cathodic half-reaction [TiCl(OH)$_{4}$(H$_{2}$O)]⁻ + H⁺ + e⁻ → [TiCl(OH)$_{3}$(H$_{2}$O)$_{2}$]⁻ in aqueous medium by PBE0-D3(BJ)/SMD//B3LYP-D4 with 12 explicit outer waters (remark: the method's mean absolute error on like measurements is 0.19 V) => standard half-cell reduction potential versus SHE -0.15 V
zincblende GaP [F$\bar{4}$3m], platinum dopant on a gallium site (Pt$_{\mathrm{Ga}}$) by DFT-r2SCAN => d$_{NN}$(Pt–P) at q = -3 2.28 Å, off-centre displacement of the Pt atom at charge -3 0.02 Å
Ni [Fm-3m], interstitial Br, ferromagnetic, most stable site, Br next to 6 Ni, host Ni displaced off the lattice sites by RPBE => Br Bader charge -0.36 e, Br Bader volume 14.4 Å^3, Br site moment, m(Br) 0.05 μ_B, change in total magnetic moment relative to the perfect crystal -2.7 μ_B
interstitial O near the interface of SiO$_{2}$ on the polar faces of GaN, 0.1 Å into the GaN from interface 1, the Ga face, (0001), of GaN against SiO2, bonded to 2 Si at charge 0, bonded to 2 Ga at charge -2 by DFT-r2SCAN (remark: one site in one model; the same calculation in HSE06 missed its lab check) => defect transition level (-1/-2) above E$_{V}$ of GaN 1.61 eV
bare θ-TaN(0001), ending in Ta, Si atom (in C4H12NSi; bonded to N and 2 C, and to 2 Ta of the surface) of reacted SiMe2(NMe2)2 (split into C4H12NSi (on Ta) and C2H6N (on Ta)), coverage 1.12 per nm² by r2SCAN on r2SCAN+rVV10 geometries (remark: the surface is metastable, as it has a lower form; other products may be lower) => ground-state q$_{Bader}$(Si) 1.52 e, net Bader charge of the core-ionized silicon atom, core-hole charge included 0.87 e, screening electrons gained by the adsorbate with the core hole (Bader count, which overstates charge transfer) 0.92
amorphous indium zinc oxide with an atomic In:Zn ratio of 1:5, O atom (neighbours Zn at 1.97 Å (which has 4 O), Zn at 2.02 Å (4 O), Zn at 2.02 Å (4 O), In at 2.14 Å (5 O)), defect-free, quenched sample 4, 1 eV broadening, energy scale calibrated to ZnO's measured peak by r2SCAN with a full core hole (remark: not checked against measurements; a learned potential made the glass) => maximum cross-section σ$_{max}$ of the 1st of 3 O K-edge absorption peaks 1.01 Mb, cross section at the 2nd of 3 maxima in the O K-edge NEXAFS 0.73 Mb, maximum cross-section of the 3rd of 3 peaks in the O K-edge absorption spectrum 0.61 Mb
Ta [Im$\bar{3}$m], S at a vacancy trap site by PBEsol on rescaled r2SCAN geometries (remark: not checked against measurements) => log10 of the vacancy concentration per host atom required to trap 50% of the S at 100 °C -40.7, log10 of the vacancy concentration per host atom required to trap 50% of the S at 400 °C -23.1, log10 of the vacancy concentration per host atom required to trap 50% of the S at 800 °C -14.9
elementary step Si$_{3}$H$_{8}$(ads) + Br(ads) → SiH$_{3}$SiH$_{2}$SiH$_{2}$(ads) + HBr(ads) on tetragonal MoSi$_{2}$(112) (Si termination) precovered with 6.5 Br nm⁻², 1.24 nm² cell by rev-vdW-DF2 (remark: the layer has a lower arrangement that the search missed; the barrier may be too high, as the path starts above the reactants' lowest state; the surface itself rearranges; the layer rearranges into a higher form than its reference, and a lower one may exist) => transition-state Si–H bond length for the bond being broken 1.84 Å, transition-state H–Br distance for the bond being formed 1.67 Å, TS imaginary mode frequency with a frozen slab (absolute value) 247 cm⁻¹, transition-state net Bader charge of the adsorbate -0.11 e, change in forward activation energy on including zero-point energy -0.10 eV